Formula, Space group, System, Theory, Remark, Result
N at the symmetric [1-210] tilt grain boundary with (10-11) boundary plane in hcp Ru, -, one segregated atom for every 0.66 nm² of boundary, PBEsol, only its sign in r2SCAN was checked against measurements, "solute-induced change in the work of separation per solute atom in the Rice-Wang model, lowest-energy site on either fracture surface (negative = embrittling) -2.30 eV"
the gas-phase dissociative electron attachment e⁻ + InHEt2 → InEt2 + H⁻, -, -, ωB97M-V//ωB97X-D3(BJ), not checked against measurements, thermochemical onset at 0 K 2.26 eV
the reaction CH2CHC(C)O* + O* → CHCHC(C)O* + OH* on Mo(321), -, -, RPBE//rev-vdW-DF2, -, "E_TS − E_IS, with the reactants adsorbed separately as the initial state 1.53 eV"
"transfer of one I atom from adsorbed cyclo[CH(SiI)CHCHCHCH] to the surface, giving cyclo[CH(Si)CHCHCHCH]*, on the silicon-terminated (111) facet of NiSi2", -, -, r2SCAN+rVV10//rev-vdW-DF2, not checked against measurements, "reaction energy relative to isolated adsorbed species, without coadsorbate interactions -0.06 eV"
m-hafnium oxide, -, "defect pair of substitutional carbon on the oxygen site and substitutional silicon on the hafnium site, charge +3, spin 1/2, on the O site with 3 Hf at a mean 2.08 Å, about C1 symmetry, nucleus: O with 1 Si at 1.75 Å and 3 Hf at 2.20 to 2.42 Å, 2.62 Å from the atom with the most spin", r2SCAN on HSE06 geometries, -, ¹⁷O quadrupole coupling constant -2.57 MHz; local spin population from Voronoi analysis 0.018 electrons
"substrate-free Hf0.5Zr0.5O2 film with a thickness of 5 cation layers, cut parallel to the (111) plane of the polar Pca21 crystal", -, "polar axis c, Hf and Zr in alternate planes, at +3% biaxial strain, with 1 × (OH⁻ added on the positive face and H⁺ added on the negative face) per 48 Å² cell", one-shot HSE06 on r2SCAN+rVV10 orbitals and geometries, not checked against measurements; sensitive to the arrangement of H; the k-mesh can miss a band edge, ionization potential E_vac − E_VBM at the positively polarized surface 7.69 eV; ionization energy of the negative polar surface 6.76 eV; electron affinity E_vac − E_C on the side with positive bound polarization charge 2.22 eV; electron affinity (EA) on the face with negative polarisation charge 1.28 eV; computed bandgap energy (counting any surface states) 5.5 eV
amorphous SiO2 with 4.1 OH per nm², -, "reaction O-[C4H12NSi]* + Ti(NMe2)4 → O-Ti(NMe2)3* + [C4H12NSi]NMe2 (Ti(NMe2)4 = tetrakis(dimethylamido)titanium) at a full inhibitor layer of bis(dimethylamino)dimethylsilane (bound by SiMe2(NMe2)2 + H* → SiC4H12N* + C2H7N; 2.1 per nm²), 1.45 nm² cell", ωB97M-V//r2SCAN+rVV10, not checked against measurements; one patch of a glass that a learned potential made; the slab has a lower form, "ΔE, separated reactants → adsorbed products 0.22 eV; reaction energy including product desorption, relative to the separated reactants -0.31 eV"
"(2×1)-reconstructed Si(100) surface with one H per dimer atom, of which 1.7 per nm² are then replaced with Cl", -, "recoil ejection of Cl from the surface, outward normal impulse on an outermost chlorine atom bound to 1 surface silicon atom, 1.18 nm² simulation cell at 0 K", HSE06 on r2SCAN geometries, the same calculation in r2SCAN missed its lab check on differences between elements' cohesive energies, unrelaxed removal energy of neutral Cl (all atoms fixed) 4.15 eV
reaction 2 NH2* → NH3* + NH* on N/Ti-terminated TiN(100), -, -, harmonic transition-state theory on r2SCAN+rVV10//rev-vdW-DF2, the same calculation in rev-vdW-DF2 missed its lab check on barriers; a lower minimum than the products' lies just after the saddle, "log10(k_rev/s⁻¹) at 300 °C, per site at unit coverages 13.1"
a-InGaZnO4 (cooling rate 3 K/ps), -, "O atom (bonded to 1 In, 1 Ga and 1 Zn; 3.62 Å from the defect) at interstitial H (charge -1; as a hydroxyl; nearest metals Zn at 2.5 Å, Ga at 2.7 Å, Ga at 2.8 Å, Zn at 2.8 Å and In at 2.9 Å)", r2SCAN, "such values missed their lab check; a learned potential made the glass; metals trap two of the electrons, and in HSE06 such forms are almost never as stable as charge +1", ¹⁷O QCC (C_Q) 5.14 MHz; EFG asymmetry parameter η 0.42
Pt(CH3)(CO)* on Si-terminated PtSi(011) (setting with b < a < c), -, -, r2SCAN+rVV10//rev-vdW-DF2, "the same calculation in rev-vdW-DF2 missed its lab check; a pose with a barely broken bond is lower; some starts fell apart, so it may be short-lived", "formation energy taking Pt(s), CH4(g), H2O(g) and H2(g) as the reference states 1.92 eV"
NaSnS2, R-3m, geometry optimized at the r²SCAN level, LAK + Boltzmann transport with a constant mean free path, the same calculation in r2SCAN missed its lab check; the lattice has imaginary phonons at 295 K in one or more functionals; so anisotropic that a polycrystal's value can lie far from the mean, Hall carrier concentration n_H at 295 K (from the magnitude of the mean R_H) 7.86 ×10²² cm⁻³; ratio of Hall mobility to mean free path (in nm) at 295 K 0.376 cm²/(V s)
α-Al2O3, R-3c, "Rh on Al's site, net spin 1 μB at charge -3 and 0 μB at charge -4", DD-r2SCAN, one charge is never the lowest (negative U); an unsure charge correction, ε(3-/4-) − E_v 8.74 eV; E_c − ε(3-/4-) 1.41 eV
bare W(110), -, "Mo(CO)6 adsorbed on a full inhibitor layer of octylphosphonic acid (bound by OctPO3H2 → PC8H18O3* + ½ H2; 5.4 per nm²), less one molecule per cell,, 1.48 nm² cell, gas at 10 Pa", transition-state theory on r2SCAN+rVV10, not checked against measurements; the reference layer relaxed to a lower form; with estimated vibrations, "lg θ_eq for molecular adsorption at 250 °C, with no reactions considered -8.2"
"thermal ALD of Rh on Rh(111) from [RhCl(CO)2]2, then H2O2", -, "doses: 10 Pa for 2 s then 100 Pa for 10 s, with 5 s purges", a mean-field microkinetic model on rev-vdW-DF2 (worse than guessing on published processes), "this model missed its lab check; the model has no sink for the precursor's carbon, so any that stays limits growth; no growth of Rh; that may be false, as this functional puts deposition too far uphill", net Rh deposition per ALD cycle at 100 °C 0.00 atoms/nm²
gas-phase ion-pair formation e⁻ + AlMe2(SiMe3) → AlMe(SiMe3)⁺ + CH3⁻ + e⁻, -, -, r2SCAN-D4//ωB97X-D3(BJ), not checked against measurements, thermochemical onset at 0 K 9.04 eV
pristine Cu(111), -, "reaction Si(nBu)(OH)3 → C4H11O3Si* + H* (by O-H scission; Si(nBu)(OH)3 = butyltrihydroxysilane), slab cell with a surface area of 0.88 nm²", optB88-vdW//r2SCAN+rVV10, not checked against measurements, "ΔE, separated reactants → adsorbed products -1.04 eV"
solid C22H49N3Si3 (SMILES C[Si](C)(C)N(C(=NC1CCCCC1)N([Si](C)(C)C)[Si](C)(C)C)C1CCCCC1), -, "molecular crystal in the P-1 structure, primitive cell of 2 formula units", rev-vdW-DF2, this method missed its lab check on differences between like compounds; melting and decomposition are ignored; this functional's sublimation energies depend on the pseudopotentials, log10 of the vapor pressure in Pa at 25 °C -6.9; log10 of the vapor pressure in Pa at 150 °C 0.3; log10 of the vapor pressure in Pa at 200 °C 2.1; log10 of the vapor pressure in Pa at 250 °C 3.5; sublimation temperature T_sub at a vapour pressure of 1 mmHg 475 K
zinc-blende GaP, F-43m, Y on Ga's site, DD-RSH-CAM, this charge state isn't settled, "minimum Y–P interatomic distance in charge state +1 2.60 angstrom; off-center distance of the Y dopant, charge state +1 0.60 angstrom; minimum Y–P interatomic distance in charge state 0 2.57 angstrom; off-center distance of the Y dopant, charge state 0 0.24 angstrom"
beta-gallium oxide, C2/m, "substitutional carbon on the gallium site, C relaxed away from the tetrahedral Ga position, charge state +1", PBEsol, -, interatomic distance between C and the closest of the oxygen atoms neighboring it or its unrelaxed position 1.29 angstrom; k_stretch(C–O) for the O closest to C among those adjacent to it or to its initial site 32.6 eV/Å²; interatomic distance from C to each of its 2nd to 3rd nearest O among the neighbours of C and of its original site 1.32 angstrom; spring constant for stretching between carbon and each of the 2nd through 3rd closest oxygen atoms adjacent to it or to its initial position 26.1 eV/Å²; 4th shortest C···O contact distance among O atoms adjacent to C or to its initial position 2.56 angstrom; stretching constant k(C–O) for the 4th nearest O among atoms neighboring C or its starting site -1.7 eV/Å²
clean In2O3(111) surface of the bixbyite phase, -, "reaction InCl3(CH3CN)* + CH3CN(g) → InCl3(CH3CN)2* at a top In atom (originally bonded to 5 O), A = 1.78 nm² per surface cell", r2SCAN+rVV10, not checked against measurements; a state may be metastable, reaction energy of the ligand's uptake -0.99 eV
gas-phase dissociative ionization e⁻ + Ni(CO)2(NCMe) → Ni(CO)2 + MeCN⁺ + 2 e⁻, -, NCMe: acetonitrile, B2GP-PLYP-D3(BJ)//ωB97X-D3(BJ), not checked against measurements, thermochemical onset at 0 K 13.42 eV
"fluorinated wurtzite ZnO(0001), with 5.6 bridging F per nm²", -, -, PBEsol ΔSCF on r2SCAN+rVV10 geometries, "its lab check passed, but had no case like this; the slab has an unscreened polarization field", "E_B(O 1s) (interior site ~5 Å deep, E_vac = 0, calibrated to one experimental line) 536.15 eV"
elementary step SiCl3OCH(CH2N(CH3)2)(CH3)* → SiCl2OCH(CH2N(CH3)2)(CH3)* + Cl* on NiSi(111) with mixed Ni/Si termination, -, -, harmonic transition-state theory on r2SCAN+rVV10//rev-vdW-DF2, the same calculation in rev-vdW-DF2 missed its lab check on barriers; it probably has a faster way to split, "log10(k_1/s⁻¹), forward step, T = 200 °C 1.5; log10(k_1/s⁻¹), forward step, T = 300 °C 3.5; log10(k_1/s⁻¹), forward step, T = 400 °C 4.9; log10(k_rev/s⁻¹) at 300 °C, per site at unit coverages -7.6; common logarithm of the reaction probability per molecule striking the surface from the gas at 300 °C -1.4"
"bare CoSi2(111), ending in a Si-Co-Si trilayer", -, "N atom (bonded to 2 C and Ta; N-C 1.45 to 1.46 Å, N-Ta 1.98 Å) of intact adsorbed Ta(NMe2)5, coverage 0.91 per nm²", r2SCAN+rVV10, "at best metastable, as a reacted form is lower", height z (z = 0 at the top heavy atom of the adsorbate-free surface) 5.5 angstrom
reaction 9 Cu(dmap)2(g) + 22 Al(CH3)3(g) → Cu9Al4(s) + 18 Al(dmap)(CH3)2(g) + 30 CH3(g), -, dmap: 1-dimethylamino-2-propoxide, RPBE//rev-vdW-DF2, "this method missed its lab check, putting depositions too far uphill", ΔE_el for the reaction 8.76 eV; ΔG at 200 °C with each gas at 1 bar -2.04 eV; ΔG at 300 °C with each gas at 1 bar -3.89 eV; ΔG at 400 °C with each gas at 1 bar -5.73 eV
wurtzite GaN, P63mc, "F on N's site next to a vacancy of Ga, charge +2, spin 3/2, about Cs symmetry, nucleus: Ga with 4 N at 1.93 to 1.94 Å, 1.93 Å from the atom with the most spin, mean of 2 alike, the higher in isotropic coupling's size of 2 such", r2SCAN on HSE06 geometries, a state with opposed spins is lower; the ground state is unsure; the isotropic part lacks core polarization; in a test radical the isotropic part was over 25% off the all-electron value, isotropic hyperfine parameter a(⁶⁹Ga) -38.1 MHz; ⁶⁹Ga anisotropic hyperfine parameter b (A∥ = a + 2b) -0.38 MHz
the gas-phase reaction TiEt(NMe2)3 → TiEt(NMe2)2 + NMe2, -, -, ωB97M-V//PBE0-D3(BJ), "not checked against measurements; unsure, as CCSD(T) disagrees", bond strength as the dissociation enthalpy at T = 298 K 330.9 kJ mol⁻¹; reaction Gibbs free energy at 298 K and 1 bar 270 kJ mol⁻¹; reaction Gibbs free energy at 500 K and 1 bar 229 kJ mol⁻¹; reaction Gibbs free energy at 700 K and 1 bar 188 kJ mol⁻¹
4H-SiC, P63mc, "Fe on Si's site, 4H polytype, charge -2, spin 2, on the hexagonal site of Si, about Cs symmetry, nucleus: Si with 4 C at 1.81 to 1.91 Å, 3.08 Å from the atom with the most spin", r2SCAN on HSE06 geometries, sensitive to the k-mesh; the isotropic part lacks core polarization, ²⁹Si a_iso -5.71 MHz; b(²⁹Si) (A∥ = a + 2b) -0.57 MHz
"RuCl4 + SiCl3 → RuCl3 + SiCl4 (abstraction, gas phase)", -, -, CCSD(T)//ωB97X-D3(BJ), the same calculation in ωB97M-V missed its lab check on transition metals' reaction enthalpies; a ground state's spin is unsure, Δ_rH(298 K) -229.4 kJ mol⁻¹
hydroxylated m-ZrO2(-111) with 4.5 bridging OH groups per nm², -, "reaction O-H* + O-Zr(NMe2)3* → (O)2Zr(NMe2)2* + HNMe2 (later ligand exchange; following O-H* + Zr(NMe2)4 → O-Zr(NMe2)3* + HNMe2; the grafted Zr is bonded to two O of the surface), lateral cell area of 1.33 nm²", rev-vdW-DF2//r2SCAN+rVV10, not checked against measurements; other bonds change too, reaction energy to the separated products 1.33 eV; product desorption energy 0.85 eV
"substoichiometric antipolar Pbca HfO2 missing 1.56% of its oxygen atoms, with the vacancies uncompensated", -, "in-plane lattice fixed to that of the (001)-oriented polar phase under -2% biaxial strain, own lowest-energy orientation, Hf32O63 supercell", LDA, not checked against measurements, minimum pseudocubic lattice parameter 4.877 angstrom; intermediate pseudo-cubic cell parameter 5.078 angstrom; longest cell edge in the pseudocubic setting 5.178 angstrom